First-principles data

V2FeB2 (Immm)
functional: r2SCAN
⟨V_Bader⟩(V): 8.9 Å³
⟨V_Bader⟩(Fe): 10.9 Å³
⟨V_Bader⟩(B): 9.1 Å³